{"formula": "F1 N1 Zn2", "sg": "Pmc21, No. 26", "xc": "r2SCAN+rVV10", "ρ_calc [g/cm3]": 5.23, "E_hull (compound itself excluded from the hull) [meV per atom]": 6, "crystal binding energy relative to isolated atoms [eV per atom]": 3.28}
{"formula": "LiRuAl2", "sg": "Fm-3m", "xc": "r²SCAN", "ωp,mid/ωp,max (principal values)": 1, "⟨ε2^inter⟩ (λ = 800–2500 nm)": 29.1, "⟨σ_abs⟩/V over the 700–1350 nm band for a small sphere in H₂O [μm² per μm³]": 5.1, "⟨σ_abs⟩/V over the 400–700 nm band for a small sphere in H₂O [μm² per μm³]": 18.8}